First-principles data

According to r2SCAN, TlBa16Al31O64 (P1, no. 1) has a net spin moment of 0.0 Bohr magnetons per atom. According to r2SCAN, LaCu2Sn2 (P4/nmm, no. 129) has an E_f of -0.5 eV atom⁻¹. According to the study of a defect (r2SCAN, against HSE06's band edges), P at an interstitial site (P_{i}) in Bi6MoO12 (R-3, no. 148) has a ΔHf of the defect at EF = E_VBM + Eg/2 in its most favorable growth limit of -0.30 eV and an energy to form the interstitial from its elemental reservoir at a mid-gap Fermi level of -5.02 eV. According to r2SCAN, Ni7Sn (P-6m2) has a highest magnetic moment on any atom of 0.84 μ_B, a μ0M of 0.46 T, a Fermi-level spin polarization magnitude of 70 % and a magnetic energy difference ΔE = E_other − EFM (lowest-energy other order) of 15 meV per magnetic atom. At the r2SCAN level, Sr2Zn5Si3(100) (P4mm, no. 99) shows an E_surf of 1.0 J/m2. According to r2SCAN, HfGeS (P4/nmm, no. 129) has a net spin moment of 0.0 Bohr magnetons per atom. According to r2SCAN, fcc Ca (Fm-3m) has a net spin moment of 0.0 Bohr magnetons per atom. According to r2SCAN, Lu2IrIn(110) (P4/mmm, no. 123) has an E_surf of 1.1 J/m2. At the r2SCAN+rVV10 level, Li2TeCl6 (P321) shows an E_f of -1.4 eV atom⁻¹. According to r2SCAN+rVV10, ZnMnB4C16N16 (P-3m1) has a volume of 15 Å³ per atom. According to r2SCAN, Tl2HfF6 (P-3m1, no. 164) has a net spin moment of 0.0 Bohr magnetons per atom. At the r2SCAN level, Cs24Pr7LuSb16O48 (P-3m1, no. 164) shows a density of 5.28 g/cm^3 and a decomposition energy (negative if stable) of 1 meV atom⁻¹. At the r2SCAN level, ordered Cd0.125Zn0.875Se (F-43m, no. 216) shows an electronic part of the relative permittivity at the r²SCAN level of 6.45. According to PBEsol, Al5Se8 (F-43m) has an E_f of -0.8 eV atom⁻¹. At the r2SCAN level, a neutral N monovacancy (V_{N}) in Sr2Si5N8 (Pmn21, no. 31) (at the N-rich extreme) shows a ΔEf of 4.7 eV. According to HSE06, TlBi3O4Cl2 (P4/mmm, no. 123) has a calculated minimum vertical gap between the valence and conduction bands of 2.49 eV. According to RPBE, Pt3PbP (P4/nmm) has an Ead of O using RPBE of 0.21 eV and a carbon adsorption energy minus oxygen adsorption energy calculated with the RPBE functional of 2.211 eV. At the r2SCAN level, the (101) face of SrSeO4 (strontium selenate) (I41/a, no. 88) shows an E_surf of 0.6 J/m2. According to G₀W₀@r2SCAN, ordered GaTe0.5S0.5 (P3m1, no. 156) has a calculated Eg^G₀W₀ of 1.74 eV. At the r2SCAN+rVV10 level, YTc2 (P63/mmc) shows a net spin moment of 0.0 Bohr magnetons per atom. According to r2SCAN+D4, Sb5Se5S2(101) (C2/m, no. 12) has an electron work function of 4.6 eV. According to r2SCAN, CaTi2N3(101) (Immm, no. 71) has an electron work function of 2.6 eV. According to r2SCAN, Ca3TeO6 (R-3) has a bulk modulus K of 112 GPa. According to r2SCAN, Ho2NiSi3(111) (Fmmm, no. 69) (without spin polarization) has an electron work function of 4.1 eV.